Mg2HgZnSe4 [I-42m, No. 121] by PBEsol => harmonic average of the effective mass of holes over crystal directions 0.277 m0, VRH shear modulus G 17.22 GPa, aggregate Young's modulus Y (VRH) 46.57 GPa, elastic constant C11 66.84 GPa, elastic constant C12 46.81 GPa, elastic constant C13 45.22 GPa
CdSiAsP [I212121, No. 24] by vdW-DF2 => harmonic average of the effective mass of holes over crystal directions 0.089 m0, energy relative to the composition-weighted average of CdSiP2 and CdSiAs2 in their I-42d forms 10.47 meV atom⁻¹
SrBiVO5 [P-1, No. 2] by r²SCAN => harmonic average of the effective mass of holes over crystal directions 2.163 m0
RbKC2 [Pnma] by SCAN+rVV10 => harmonic average of the effective mass of holes over crystal directions 2.297 m0
HgPb2Br4 [C2/m, No. 12] by r2SCAN+rVV10 => harmonic average of the effective mass of holes over crystal directions 0.329 m0
Ca3PBr2Cl [P4/mmm, No. 123] by r²SCAN => harmonic average of the effective mass of holes over crystal directions 0.462 m0, VRH shear modulus G 27.75 GPa, aggregate Young's modulus Y (VRH) 68.00 GPa, energy relative to the composition-weighted average of Ca3PBr3 and Ca3PCl3 in their Pm-3m forms 4.601 meV atom⁻¹, Poisson's ratio (Voigt–Reuss–Hill average) 0.225, longitudinal sound velocity vl (polycrystalline) 5.169 km/s
W2Mo3S9Se [Cm, No. 8] by rVV10 => harmonic average of the effective mass of holes over crystal directions 0.744 m0, VRH shear modulus G 36.11 GPa, aggregate Young's modulus Y (VRH) 89.48 GPa, Poisson's ratio (Voigt–Reuss–Hill average) 0.239
CdAl4SbP3Se [Pm, No. 6] by PBEsol => harmonic average of the effective mass of holes over crystal directions 0.310 m0
CuGaSTe [Cc, No. 9] by r²SCAN => harmonic average of the effective mass of holes over crystal directions 0.285 m0
Rb2InGaAs2O [Cm, No. 8] by PBEsol (remark: doubtful) => harmonic average of the effective mass of holes over crystal directions 0.326 m0
GaSO3H [P-1, No. 2] by MS2 => harmonic average of the effective mass of holes over crystal directions 2.861 m0
Y2CuAgSe4 [Pm, No. 6] by r²SCAN => harmonic average of the effective mass of holes over crystal directions 0.468 m0, VRH shear modulus G 21.22 GPa, aggregate Young's modulus Y (VRH) 56.27 GPa, energy relative to the composition-weighted average of YCuSe2 and YAgSe2 in their P2/m forms 13.33 meV atom⁻¹, Poisson's ratio (Voigt–Reuss–Hill average) 0.326, longitudinal sound velocity vl (polycrystalline) 3.831 km/s
LaCO3F [P-62m, No. 189] by r²SCAN (remark: doubtful) => harmonic average of the effective mass of holes over crystal directions 2.283 m0
CaSn2S5 [Pmmn, No. 59], freestanding sheet, number of layers: 3 by rVV10 => harmonic average of the effective mass of holes over crystal directions 0.764 m0
chalcopyrite CdSiAs2 by PBEsol => harmonic average of the effective mass of holes over crystal directions 0.103 m0, VRH shear modulus G 32.22 GPa, aggregate Young's modulus Y (VRH) 83.39 GPa, elastic constant C11 100.6 GPa, elastic constant C12 50.95 GPa, elastic constant C13 54.45 GPa
SrPb2V2O8 [R-3m, No. 166] by GAM (remark: doubtful) => harmonic average of the effective mass of holes over crystal directions 1.619 m0